Computed values

Task: estimate the DFT (r2SCAN) result for a S_Al substitutional defect at the Σ7 (321)[1̄11] symmetric tilt GB in NiAl (CsCl type) (in the boundary plane on an Al site, 1 solute per 0.92 nm²) (remark: not checked against measurements; the solute relaxes over 1 Å off that site).
Answer: energy change on moving the solute from a substitutional site in bulk NiAl to the segregation site -0.89 eV